Simulation summary

tetragonal WO3 (No. 129) ([001], [100] shear strain component = +1.5%) was studied in TPSS, where its E(ε) − E(0) equals 0.590 meV atom⁻¹ and its shear stress τ equals 0.890 GPa.